First-principles data

| Compound | Symmetry | System | Method | Remark | Result |
|---|---|---|---|---|---|
| Bi2CaO4 | Fdd2 | - | GGA-PBEsol | - | mh* (harmonic average over directions) 0.662 m0; Voigt–Reuss–Hill shear modulus 29.30 GPa; polycrystalline Young's modulus (Hill) 79.49 GPa; ν_VRH 0.357; longitudinal wave speed cL in a polycrystal 4.144 km/s |
| Na3Ce2C4O12F | P63/mmc | - | HSE | doubtful: it includes the strain energy of another functional's geometry | formation energy -2.35 eV/atom |
| As2CuSe | P3m1 | - | rVV10 | - | formation energy -0.04 eV/atom |
| Ge4Si5Sn3 | Pm | P_Ge (next to 2 Ge and 2 Si), 1 out of 8 | r²SCAN | - | DOS within ~0.4 eV of EF 0.128 states/eV per atom |
| Al5Mo | C2/c | Ag_Al (next to 10 Al and 2 Mo), 1 out of 30 | r²SCAN | - | DOS within ~0.4 eV of EF 0.193 states/eV per atom |
| FeCoNi2 | P-3m1 | - | GGA-PBEsol | - | mean atomic volume 10.6 Å3/atom |
| MoPt2Si3 | Pmc21 | - | HSE12s | - | DOS within ~0.4 eV of EF 0.157 states/eV per atom |
| GeTi2 | I4/mcm | - | MACE-MPA-0 (machine-learned potential) | - | mean atomic volume 16.0 Å3/atom |
| GaGePt | F-43m | Cu_Pt, 1 out of 8 | GGA-PBEsol | - | DOS within ~0.4 eV of EF 0.297 states/eV per atom |
| InGaSSe | Cm | sheet, 2 layers | rev-vdW-DF2 | doubtful | CBM depth below vacuum 4.17 eV |
| ordered Ba0.25Ca0.75ZnSn | Cm | - | GGA-PBEsol | doubtful: the cell and its end members may not have kept one structure | mixing enthalpy with respect to P63mc CaZnSn and P63mc BaZnSn 26.99 meV/atom |
| NaPoSe2 | I41/amd | (101) face, t_film = 10.7 Å | PET-MAD-S 1.6 (machine-learned potential) | - | E_surf 0.28 J/m2 |
| Y3Sc2 | R-3m | (11-20) surface, 5.1 Å film | WC | - | DOS within ~0.2 eV of EF 2.423 states/eV per atom |
| As5Ga6Sb | P3m1 | Va_Ga× (site 6 of 6), 36-atom supercell, referenced to the pure elements | MACE-MPA-0+D3(BJ) (machine-learned potential) | - | defect formation energy 2.83 eV |
| Al2B3InN6 | Cm | B_i×, 36-atom supercell, referenced to the pure elements | r²SCAN | - | defect formation energy 2.29 eV |
| PtSn2 | P21/c | (010) face, t_film = 9.9 Å | r²SCAN | - | E_surf 0.87 J/m2 |
| CuSc3 | Pnma | Zn_Cu, 1 out of 8 | SevenNet-l3i5 (machine-learned potential) | - | substitution energy E_sub -0.16 eV |
| Ga4O8Si | C2/m | - | HSE | - | formation energy -2.12 eV/atom |
| Ba2Mg6Sn3 | P31m | Cd substituting for Mg (7-fold site), 1 in 18 | HSE | - | DOS within ~0.4 eV of EF 0.296 states/eV per atom |
| Cs2F6NaTi | Fm-3m | Va_Cs×, calculated in a cell of 30 atoms | HSE | doubtful: the run may have ended in a false, metastable or unconverged electronic or spin state | DOS within ~0.4 eV of EF 0.141 states/eV per atom; spin polarization around the Fermi energy 100 %; maximum spin magnetic moment on a single atom 0.737 μB |
| Fe3Ir | - | (100)-oriented film, thickness ≈ 8 Å, indexed as {0001} in the underlying hexagonal cell, Ru substituted for the outermost Fe | HSE | - | DOS within ~0.2 eV of EF 0.557 states/eV per atom; spin polarization around the Fermi energy 11.19 %; maximum spin magnetic moment on a single atom 3.170 μB |
| CrPPd | P-62m | (10-10) face, t_film = 5.5 Å | HSE | - | magnetic moment 1.15 Bohr magnetons per atom |
| TaH2 | Fm-3m | (111) surface, 15.6 Å film | r²SCAN | - | WF 4.00 eV |
| Sr2Au4Al3Ge | P-4m2 | - | MGGAC | - | DOS within ~0.4 eV of EF 0.387 states/eV per atom |
| CuRu6Ta5 | Immm | - | SOGGA | - | DOS within ~0.4 eV of EF 0.763 states/eV per atom |
| La2LuO6Y | P21/c | Mg_Lu, 1 out of 4 | r²SCAN | - | cell parameter a 5.819 angstrom; b-axis lattice constant 6.024 angstrom; cell parameter along the c axis 10.20 angstrom; mean dopant-site bond length (CN = 6) 2.158 angstrom; per-atom volume change ΔV/V0 -1.506 % |
| Rb3Na2AuSb2 | R-3m | (11-20) surface, 11.5 Å film | MS-PBEl | - | calculated minimum vertical band gap 0.863 eV |
| MnSiSr | - | (100)-oriented film, film thickness ~10 Å, plane indexed on the ordered lattice | PBEsol+DMFT | - | maximum PM-phase persistent d-shell moment 2.520 μB; highest instantaneous on-site magnetic moment of the d electrons 2.898 μB |
| Nb14WZn | P4/mmm | W_Nb× (site 1 of 5), calculated in a cell of 32 atoms | r2SCAN+SOC | - | DOS within ~0.4 eV of EF 1.017 states/eV per atom |
| CaTi2O4-type Al2MgO4 | - | C_O (next to 3 Al), with 6.25% carbon | r2SCAN+D3(BJ) | - | cell spin magnetic moment 2 μB; maximum spin magnetic moment on a single atom 1.049 μB |
| CaAs2 | P21/m | (010) surface, 3.8 Å film | SCAN | doubtful: it includes the strain energy of another functional's geometry | E_surf 0.67 J/m2 |
| Ba2OsH6 | Fm-3m | (111) surface, 9.2 Å film | r²SCAN | - | VBM depth below vacuum 2.61 eV |